First-principles data

1. TiN in Fm-3m, on the lattice of HfN: GGA-PBEsol B0 119 GPa; vs experiment: unstrained TiN (cubic, Fm-3m): bulk modulus = 325 GPa
2. LaCr₄Si₂ in Pnnm: GGA-PBE cell volume per atom 15.7 Å³ per atom
3. HfTi2N3 in P-3m1: optB88-vdW electronic density of states near the Fermi level (within about 0.2 eV) 0.361 states/eV per atom
4. ordered Rb₀.₅K₀.₅NbO₃ in P4/mmm, +0.8% strain applied along the [001] axis: r²SCAN cell volume per atom 13.0 Å³ per atom
5. PbTiO3 in P4mm, +2.4% biaxial strain in the (100) plane: DFT-LDA E_strain 7.591 meV per atom, ⟨σ∥⟩ (tension positive) 4.219 GPa
6. La3Y3TaNbO14 in P1, +1.6% biaxial strain in the (001) plane, other dimensions held: SCAN directionally averaged hole effective mass (harmonic mean) 2.010 m₀
7. CsAuSe in Cmcm, biaxial ε∥ = +2.25%, (001) plane: PBE+SOC directionally averaged hole effective mass (harmonic mean) 0.840 m₀
8. CoIr₂RuSi₄ in Pm, 12 GPa: PET-OMat-S (machine-learned potential) cell volume per atom 12.8 Å³ per atom
9. Fe₂OSe in R3̄m: PW91 (remark: not the ground state) calculated energy band gap 0.00 eV
10. ZnY₆Ag in P6̄m2: GGA-PBE density 5.347 g/cm3, mean nearest-neighbour distance 3.283 angstrom, a-axis length 6.886 angstrom, unit-cell edge length c 5.343 angstrom, mean distance d_avg of the 12 nearest atoms from the Zn site 3.362 angstrom
11. ordered Ge₁.₅Si₁.₅N₄ in P6̄, biaxially strained by +2% in the (0001) plane, cell otherwise fixed: GGA-PBE (remark: without LO-TO splitting) highest phonon wavenumber at q = 0 (without LO–TO splitting) 911 cm-1
12. Hf₂FeIr₅B₂ in P4/mbm: GGA-PBE largest on-site spin moment 2.940 μ_B
13. HfSnGe₂O₈ in Cmmm: GGA-PBEsol heat of formation -2.18 eV atom⁻¹
14. Y₂ZnP₂Br₂ in R3m, with the lattice vectors of Y₂CdP₂Br₂: GGA-PBE (remark: doubtful: the gap is so narrow that the bands may be inverted) directionally averaged hole effective mass (harmonic mean) 8.182 m₀
15. Ta₅N₆ in P6₃/mcm: RPBE (remark: doubtful) electronic density of states near the Fermi level (within about 0.4 eV) 0.276 states/eV per atom
16. Hf₂Ge in I4/mcm, biaxial ε∥ = -1%, (001) plane: GGA-PBE (remark: doubtful) E_strain 3.891 meV per atom